When cubic antiperovskite CFe3Zn ((001) in-plane biaxial strain of -0.8%) is calculated with r²SCAN, the N(E) within ~0.2 eV of EF is 0.761 states/eV per atom, the spin polarisation near the Fermi level is -61.29 % and the largest on-site spin moment is 2.430 μ_B.

When MgZnO2 [P3m1] is calculated with AM05, the cell volume per atom is 11.9 Å³/atom.

We ran r²SCAN on tetragonal Cl6Cs2LaNa [No. 123] (under 2 GPa pressure) and found that its cell volume per atom is 31.0 Å³/atom.

When orthorhombic O2V [No. 26] (ε_biax = +4.5% in the (001) plane, all other strains zero) is calculated with LDA (remark: not the ground state), the net magnetization is 0.01 μ_B/atom.